Computed values

Calculations on tetragonal germanium(IV) sulfide (#122) with r2SCAN0 yield a calculated minimum direct band gap of 4.761 eV.
Calculations on N<sub>4</sub>SiSnZn<sub>2</sub> (#82) (+2% biaxial strain parallel to (001), zero out-of-plane strain) with DD-RSH-CAM yield a calculated minimum direct band gap of 3.133 eV.
With DFT-HSE06, we obtain for Ba<sub>4</sub>GeO<sub>8</sub>Si (#31) a calculated minimum direct band gap of 6.067 eV.
With GFN1-xTB (tight binding), we obtain for GeSi<sub>2</sub> (#119) (under uniaxial strain of +2.4% in the [001] direction) a calculated minimum direct band gap of 0.635 eV.
With DFT-PBEsol, we obtain for GeSi (#38) (+3% [100]/[001] shear strain) a calculated minimum direct band gap of 0.387 eV.
With rVV10, we obtain for CsKIn2O2 (Cm) a calculated minimum direct band gap of 1.340 eV.
Calculations on ZnTe (P6422) with rSCAN yield a calculated minimum direct band gap of 0.938 eV. When ZnTe (cubic, F-43m) is measured, the band gap is 2.25 eV (300 K).
With LMBJ, we obtain for GeSe<sub>4</sub>Sn (#5) (under uniaxial strain of -3% in the [100] direction) a calculated minimum direct band gap of 2.267 eV.
Calculations on NaORb (#166) with DD-r2SCANH yield a calculated minimum direct band gap of 2.949 eV.
With DFT-HSE06, we obtain for Ga2Al3P3Sb2 (R3m) a calculated minimum direct band gap of 0.504 eV.
With DD-RSH-CAM, we obtain for Cd4S3Se (Amm2) a calculated minimum direct band gap of 2.322 eV.
Calculations on LiNbS3 (Amm2) with DFT-HSE06 yield a calculated minimum direct band gap of 1.632 eV.